Zr₄CoAg (P4/mcc); r²SCAN; imaginary part of the dielectric constant due to interband transitions at 3 eV 14; imaginary part of the dielectric constant due to interband transitions at 5 eV 8.2
AgPb₂US₅ (Cmc2₁); r²SCAN+rVV10; magnetization M 0.00 Bohr magnetons per atom
LaCu6 (P21/c); r²SCAN; E_form -0.11 eV/atom
Mn₂Fe (I4/mmm); r²SCAN; wavelength of the reflectance dip 480 nm; R_min at the reflectivity dip 53 %